| crystal | system | method | remark | result |
|---|---|---|---|---|
| pair of neutral N and O atoms in vacuum | lowest electronic state found, spin-unrestricted | scalar-relativistic r2SCAN | - | net number of unpaired spins (0.05 Å apart) 1; net number of unpaired spins (0.07 Å apart) 1; net number of unpaired spins (0.1 Å apart) 1; net number of unpaired spins (0.125 Å apart) 1; net number of unpaired spins (0.15 Å apart) 3; net number of unpaired spins (0.2 Å apart) 3 |
| pair of neutral Ag and Hf atoms in vacuum | lowest electronic state found, spin-unrestricted | scalar-relativistic r2SCAN | - | net number of unpaired spins (1.5 Å apart) 3; net number of unpaired spins (1.6 Å apart) 3; net number of unpaired spins (1.8 Å apart) 3; net number of unpaired spins (2 Å apart) 3; net number of unpaired spins (2.2 Å apart) 3 |
| pair of neutral Sc and Mn atoms in vacuum | lowest electronic state found, spin-unrestricted | scalar-relativistic LDA | unlike r2SCAN's | net number of unpaired spins (1.3 Å apart) 0.00; net number of unpaired spins (1.4 Å apart) 0.00 |
| pair of neutral Si and Cr atoms in vacuum | lowest electronic state found, spin-unrestricted | scalar-relativistic MP2 | unlike r2SCAN's | net number of unpaired spins (0.3 Å apart) 0.00; net number of unpaired spins (0.8 Å apart) 2; net number of unpaired spins (0.9 Å apart) 0.00; net number of unpaired spins (1.1 Å apart) 2; net number of unpaired spins (1.6 Å apart) 2 |
| pair of neutral Ar and Y atoms in vacuum | lowest electronic state found, spin-unrestricted | scalar-relativistic r2SCAN | - | net number of unpaired spins (0.6 Å apart) 1; net number of unpaired spins (0.7 Å apart) 1; net number of unpaired spins (0.8 Å apart) 1; net number of unpaired spins (0.9 Å apart) 1; net number of unpaired spins (1 Å apart) 5; net number of unpaired spins (1.1 Å apart) 3 |
| pair of neutral P and Y atoms in vacuum | lowest electronic state found, spin-unrestricted | scalar-relativistic PBE0 | unlike r2SCAN's | net number of unpaired spins (1.3 Å apart) 0.00; net number of unpaired spins (1.4 Å apart) 0.00 |
| pair of neutral Zr and Ru atoms in vacuum | lowest electronic state found, spin-unrestricted | scalar-relativistic MP2 | unlike r2SCAN's | net number of unpaired spins (0.5 Å apart) 0.00; net number of unpaired spins (0.7 Å apart) 0.00 |
| pair of neutral P and Ar atoms in vacuum | lowest electronic state found, spin-unrestricted | scalar-relativistic CCSD(T) | unlike r2SCAN's | net number of unpaired spins (0.15 Å apart) 1; net number of unpaired spins (0.9 Å apart) 1 |
| pair of neutral I and Au atoms in vacuum | lowest electronic state found, spin-unrestricted | scalar-relativistic r2SCAN | spin-contaminated, so the true ground state's may differ | net number of unpaired spins (0.7 Å apart) 0.00; net number of unpaired spins (0.9 Å apart) 0.00 |
| pair of neutral Cl and Rb atoms in vacuum | lowest electronic state found, spin-unrestricted | scalar-relativistic r2SCAN | - | net number of unpaired spins (0.5 Å apart) 2; net number of unpaired spins (0.6 Å apart) 2; net number of unpaired spins (0.7 Å apart) 2; net number of unpaired spins (0.8 Å apart) 2; net number of unpaired spins (0.9 Å apart) 2; net number of unpaired spins (1 Å apart) 2 |
| pair of neutral Ne and V atoms in vacuum | lowest electronic state found, spin-unrestricted | scalar-relativistic CCSD(T) | unlike r2SCAN's | net number of unpaired spins (2.2 Å apart) 3; net number of unpaired spins (2.4 Å apart) 3; net number of unpaired spins (2.6 Å apart) 3 |
| pair of neutral Ge and Sr atoms in vacuum | lowest electronic state found, spin-unrestricted | scalar-relativistic r2SCAN | spin-contaminated, so the true ground state's may differ | net number of unpaired spins (2.4 Å apart) 2; net number of unpaired spins (2.6 Å apart) 2 |